Crystal, Space group, Theory, θD^el [K]
RuTiHf₂N₄, #10, PBEsol, 499.7
FeMnNb, #74, PBEsol, 502.5
CdMgSi₂As₄, #82, PBEsol, 303.1
ordered Si₀.₈₇₅Ge₀.₁₂₅, #121, r2SCAN, 599.8